HISS gives a vacant O site near the interface of SiO₂ on Si₃N₄ (site in the amorphous SiO₂ film, 0.2 Å off interface 2, CN = 2 (Si)) (remark: one site in one model; shallow levels aren't counted; the defect moves or rebonds away from this site) a lowest-formation-energy charge state with the Fermi level at the valence band edge of amorphous Si₃N₄ of 2 e and a stable charge state at the CBM of amorphous Si₃N₄ of 0.00 e.